* gaseous GaHMe, name: hydrido(methyl)gallium: binary-encounter-Bethe (BEB) theory on Hartree-Fock orbitals with an ωB97M-V threshold (remark: not checked against measurements) total electron-impact ionization cross section at 50 eV 6.70 Å², total electron-impact ionization cross section at 70 eV 6.90 Å², total electron-impact ionization cross section at 100 eV 6.59 Å², total electron-impact ionization cross section at 200 eV 5.21 Å², total electron-impact ionization cross section at 500 eV 3.18 Å², total electron-impact ionization cross section at 1000 eV 2.00 Å²
* gaseous Mo(OSiH2OSiH2OH)Cl4: ωB97X-D3(BJ) molecular dipole moment 4.61 D
* gas-phase reaction GaMe(NH2)2 → GaMe(NH2) + NH2: CCSD(T)//PBE0-D3(BJ) (remark: not checked against measurements; a structure keeps a stray imaginary mode) bond dissociation enthalpy, ΔH_298 383.6 kJ/mol
* GaN(10-10) with one NH2 on each surface Ga atom and one H on each surface N atom, Cl atom (in ClMoO2; bonded to Mo) of the adsorbed product of the step N-H* + MoO2Cl2 → N-MoO2Cl* + HCl, θ = 1.01 nm⁻²: PBEsol ΔSCF on r2SCAN+rVV10 geometries (remark: not checked against measurements; the product may have lower forms) Cl 2p3/2 binding energy shift relative to Cl bonded to Mo in gas-phase MoO2Cl2 -4.02 eV
* Ge(100)-(2×1), with one H on each dimer atom, band of the antisymmetric Hf-Cl stretch of Cl bonded to Hf (2 modes per cell) at the reacting site after the step Ge-H* + HfCl4 → Ge-HfCl3* + HCl, 1.3 nm² cell: r2SCAN+rVV10 (remark: the product may have lower forms) mean internuclear distance r of the bonds taking part in the stretch 2.304 angstrom, bond-parallel Cartesian force constant k∥ between the two bonded atoms 16.0 eV/Å²
* non-crystalline In–Ga–Zn oxide with [In]:[Ga]:[Zn] = 2:1:1, In atom (bonded to 4 O; to 6 O without the defect; 2.68 Å from the defect) at an O vacancy (charge +2; the missing O was bonded to 2 In and 1 Ga; nearest metals In at 2.2 Å, Ga at 2.7 Å, Zn at 2.7 Å, In at 2.7 Å and Zn at 3.0 Å): LAK on r2SCAN geometries (remark: such values missed their lab check, which had only other elements; a learned potential made the glass) quadrupole coupling constant C_Q of ¹¹⁵In 261 MHz
* bare Co(0001) slab, H2 adsorbed, in-plane cell area 0.84 nm²: optB88-vdW//r2SCAN+rVV10 (remark: not checked against measurements) adsorption energy of the intact molecule, negative when bound -0.21 eV
* the gas-phase dissociation CoFCl → CoF + Cl: r2SCAN-D4//ωB97X-D3(BJ) (remark: not checked against measurements; a ground state's spin is unsure) bond dissociation energy D_0 4.33 eV
* perovskite-type SrTiO3 in which barium replaces 4 of the strontium atoms in 8 formula units, one quasi-random cell, (001) film at -2% biaxial strain, space group P42mc, pseudocubic axes a ≤ b: LDA (remark: not checked against measurements; for one orientation of the dopants) lattice parameter a 3.823 angstrom, b lattice parameter 3.823 angstrom, c 4.005 angstrom, V per formula unit 58.54 Å3, avg. ∠M–X–M (X = anion linking MX₆ octahedra) 172.5 degrees
* gas-phase reaction Ti(NEtMe)4 + NH3 → Ti(NH2)(NEtMe)3 + HNEtMe: transition-state theory on ωB97M-V//PBE0-D3(BJ) (remark: not checked against measurements; the barrier from the reactants' complex may be much higher) log10 of the pseudo-first-order rate constant in s⁻¹ at 100 Pa of co-reactant and 200 °C -5.2, log10 of the pseudo-first-order rate constant in s⁻¹ at 100 Pa of co-reactant and 300 °C -4.1, log10 of the pseudo-first-order rate constant in s⁻¹ at 100 Pa of co-reactant and 400 °C -3.2
* perovskite SrTiO3 with 5 Ba for Sr in 8 formula units, one quasi-random cell, stress-free, space group Cm: HSE06 on r2SCAN+rVV10 geometries (remark: not checked against measurements) calculated band gap 3.7 eV
* α-AlF3(11-20), ligand transfer F* + Al(CH3)3 → CH3* + AlF(CH3)2, which hands CH3 to a top Al atom (originally bonded to 5 F), 1.39 nm² cell: transition-state theory on r2SCAN+rVV10 (remark: this method missed its lab check on barriers; a higher saddle may lie on the way; the products lie above the transition state) log10 of the rate coefficient in s⁻¹ for crossing the activation barrier from the adsorbed state, 150 °C 9.6, log10 of the rate coefficient in s⁻¹ for crossing the activation barrier from the adsorbed state, 250 °C 10.3, log10 of the rate coefficient in s⁻¹ for crossing the activation barrier from the adsorbed state, 350 °C 10.7
* an O vacancy holding two H in amorphous InGaZnO4 (cooled at 270 K/ps): HSE06 (relaxed in HSE06) (remark: a learned potential made the glass; not checked against measurements; a larger cell would probably lower r2SCAN's barrier at some sites) site-to-site standard deviation of the minimum single-hop activation energy for 2 M–H → H2 (q = 0) 0.22 eV
* Si(100)-(2×1), with one Cl on each dimer atom, etch step Cl2(g) → Cl (on a further Si) + Cl (on a further Si), with the surface's Si-Si parted (the first reaction of Cl2 near the C-Si back bond of (*Si)2CCl2; once the site has reacted with 1 Cl2; C in place of the reacting Si atom), 1.18 nm² cell: transition-state theory on rev-vdW-DF2//r2SCAN+rVV10 (remark: r2SCAN+rVV10 missed its lab check on barriers; another bond may react more easily; includes the strain of a crowded layer) log₁₀[r(1 Torr, 25 °C)/s⁻¹] for reaction from the gas phase (r per free site) -4.3, log₁₀[r(1 Torr, 250 °C)/s⁻¹] for reaction from the gas phase (r per free site) -1.5, log₁₀[r(1 Torr, 600 °C)/s⁻¹] for reaction from the gas phase (r per free site) 0.1, log₁₀[k(25 °C)/s⁻¹] for reaction from the adsorbed complex 1.9, log₁₀[k(250 °C)/s⁻¹] for reaction from the adsorbed complex 6.0
* organosilicate glass (SiCOH) with one methyl group to each Si (modelled as Si22C22O33H66), reaction Si-CH3 + NH3 → Si-NH2 + CH4 of one molecule with one Si-CH3 bond, at one 1.84 Å bond picked for a low product, with the attacked Si bonded to 3 O and 1 C, and the leaving C to 3 H and 1 Si at angles of 110°, 112° and 112° to the bond, in the product: r2SCAN+rVV10 (remark: the glass is a bond-switching model) Si–N distance (attacked atom to the molecule's N) 1.70 angstrom
* tetragonal rutile SnO2, O monovacancy (V_O), charge +1, spin 1/2, about C2v symmetry, nucleus: Sn with 5 O at 2.01 to 2.06 Å, with the most spin, mean of 2 alike: PBEsol on HSE06 geometries (remark: the isotropic part lacks core polarization) Fermi contact term of the ¹¹⁹Sn hyperfine interaction -2396 MHz, axial component b of the tin-119 hyperfine tensor (A∥ = A_iso + 2b) -48.7 MHz
* wurtzite ZnO [P63mc], Zr on Zn's site, charge +2, no free-carrier scattering, averaged over directions: HSE06 (partly with r2SCAN force constants) + T-matrix and Boltzmann transport (remark: the same calculation in r2SCAN missed its lab check on dopants that give free carriers; the defect's scattering is probably a little low; the change in the bonds probably reaches beyond the atoms calculated) κ_lat(300 K) at a defect concentration of 1×10¹⁷ cm⁻³ 54.1 W m-1 K-1, lattice thermal conductivity at room temperature for a defect concentration of 1 × 10¹⁸ cm⁻³ 53.3 W m-1 K-1, phonon contribution to the thermal conductivity at room temperature with 1 × 10¹⁹ defects per cm³ 48.6 W m-1 K-1, 300 K lattice thermal conductivity at a defect density of 1E20 cm-3 33.7 W m-1 K-1, κ_lat(300 K) at a defect concentration of 1×10²¹ cm⁻³ 14.7 W m-1 K-1
* a-In-Ga-O (In:Ga = 3:1) containing an H_i defect, number of atoms: 180, sample index: 3: HSE06 (remark: a learned potential made the glass; not checked against measurements; the RPA puts such levels lower in energy) (+1/-1) transition level below the conduction band minimum (most stable site for each charge state, hydride only for charge -1) -1.30 eV, EC − ε(+1/-1) with each charge state at its lowest-energy site -1.01 eV
* reactant complex of the gas-phase oxidative addition CoCp(CO) + N2H4 → Co(NH2)2Cp(CO), total spin 1: ωB97X-D3(BJ) relative entropy at 298 K and 1 bar (vs. separated reactants) -143.7 J/(mol K), Hirshfeld fragment charge (first reactant) -0.19 e, sum of atomic spin populations over the first reactant 1.95
* Ir(111), with a quarter layer of O in fcc hollows (2×2), F atom (bonded to Ir of the surface; one of 2 alike) of reacted XeF2 (split into Xe (on Ir) and 2 × F (on Ir)), coverage 0.98 per nm²: PBEsol ΔSCF on r2SCAN+rVV10 geometries (remark: not checked against measurements; other products may be lower) F 1s binding energy shift relative to F bonded to Xe in gas-phase XeF2 (work function of the adsorbate-free surface added) -3.69 eV
* Al3 V1 [I4/mmm, No. 139], V-rich by 0.2 at.%, D0_22 phase: PBEsol + dilute-defect thermodynamics (remark: the same calculation in r2SCAN missed its lab check on diffusion in compounds) effective activation energy of Al vacancy diffusion along the c axis at 300 °C (formation + migration) 2.61 eV, Ea = E_f + Em for diffusion along [001] mediated by V antisite-vacancy pairs at 300 °C, effective value 2.51 eV
* interstitial H near the interface of SiO2 on Si(001) (model 2), 0.4 Å into the Si from interface 2, bonded to 2 Si at charge +1, bonded to 1 Si at charge -1: HISS (remark: one site in one model; its depth differs with its charge; the same calculation in HSE06 missed its lab check) (+1/-1) charge transition level above the Si VBM 1.12 eV
* amorphous GaZnO_x (Ga/Zn = 5/1), O atom (bonded to 4 Ga; to 3 Ga without the defect; 3.70 Å from the defect) at an O vacancy holding one H (charge +1; as H on metal; the missing O was bonded to 3 Ga; nearest metals Ga at 1.7 Å, Ga at 1.8 Å, Ga at 2.2 Å, Ga at 3.5 Å and Ga at 3.5 Å): HSE06 on r2SCAN geometries (remark: such values missed their lab check; a learned potential made the glass) ¹⁷O quadrupole coupling constant (C_Q) 3.42 MHz
* bare Cu(111) slab, reaction [C5H7O2]* + Ru(dmbd)(CO)3 → [C5H7O2]Ru(dmbd)(CO)2* + CO (Ru(dmbd)(CO)3 = tricarbonyl(2,3-dimethylbutadiene)ruthenium) at a full inhibitor layer of acetylacetone (enol) (bound by Hacac → C5H7O2* + ½ H2; 2.7 per nm²), in-plane cell area 1.48 nm²: optB88-vdW//r2SCAN+rVV10 (remark: not checked against measurements) transition-state level, with the zero of energy at the separated reactants 1.21 eV, ETS − EIS, with the adsorbed state as initial state (IS) 1.88 eV, ΔEr for forming the adsorbed products from the non-interacting reactants 1.04 eV, reaction energy to the fully separated products, referenced to the separated reactants 1.25 eV